First-principles data

SrInAl2As [P3m1], Sb substituting for As, 1 in 6 by rev-vdW-DF2 -> substitution energy 0.43 eV
In [Im-3m], As substituting for In, 1 in 32 by SevenNet-l3i5 (machine-learned potential) -> substitution energy 0.03 eV
YSc3AlN5 [R3m], S substituting for N (site 1 of 5), 1 in 15 by MACE-MPA-0 (machine-learned potential) -> substitution energy 0.72 eV
Zr2N [P42/mnm], O substituting for N, 1 in 8 by GGA-PBEsol -> substitution energy -1.54 eV